{"formula": "the gas-phase reaction SeHEt → SeH2 + C2H4", "xc": "PBE0-D3(BJ)", "transition-state imaginary wavenumber (magnitude) [cm^-1]": 927, "C-H distance of the breaking bond at the TS [Å]": 1.296, "Se-C distance of the breaking bond at the TS [Å]": 2.720, "dTS(Se-H), forming bond [Å]": 1.805}
{"formula": "gas-phase reaction MoO2Br2 + H2 → MoO2HBr + HBr", "xc": "PBE0-D3(BJ)", "transition-state imaginary wavenumber (magnitude) [cm^-1]": 173, "interatomic distance of the breaking hydrogen-hydrogen bond in the transition structure [Å]": 1.231, "Mo-Br distance of the breaking bond at the TS [Å]": 2.974, "dTS(Br-H), forming bond [Å]": 1.534, "dTS(Mo-H), forming bond [Å]": 1.772}
{"formula": "gas-phase reaction HfBr4 + H2O → HfBr3(OH) + HBr", "xc": "PBE0-D3(BJ)", "transition-state imaginary wavenumber (magnitude) [cm^-1]": 396, "O-H distance of the breaking bond at the TS [Å]": 1.436, "Hf-Br distance of the breaking bond at the TS [Å]": 2.997, "dTS(Br-H), forming bond [Å]": 1.541, "dTS(Hf-O), forming bond [Å]": 1.995}
{"formula": "gas-phase reaction Si(nPr)Cl3 + H2O → Si(nPr)Cl2(OH) + HCl", "xc": "PBE0-D3(BJ)", "transition-state imaginary wavenumber (magnitude) [cm^-1]": 213, "O-H distance of the breaking bond at the TS [Å]": 1.047, "Si-Cl distance of the breaking bond at the TS [Å]": 2.567, "dTS(Cl-H), forming bond [Å]": 1.778, "dTS(Si-O), forming bond [Å]": 1.791}